PdPt3 (Cmmm, orthorhombic)
functional: DFT (r2SCAN)
palladium 4d occupation number per atom: 9.2
centre of gravity of the occupied Pd 4d states with respect to the Fermi energy: -2.77 eV
platinum 5d occupation number per atom: 8.9
centre of gravity of the occupied Pt 5d states with respect to the Fermi energy: -3.34 eV

Ca2Zn5Al3 (P-4m2)
functional: DFT (r2SCAN)
ε_2 at 0.5 eV excluding the intraband (Drude) term: 59
ε_2 at 0.75 eV excluding the intraband (Drude) term: 35
ε_2 at 1 eV excluding the intraband (Drude) term: 28
ε_2 at 1.25 eV excluding the intraband (Drude) term: 12
ε_2 at 1.5 eV excluding the intraband (Drude) term: 14
ε_2 at 2 eV excluding the intraband (Drude) term: 19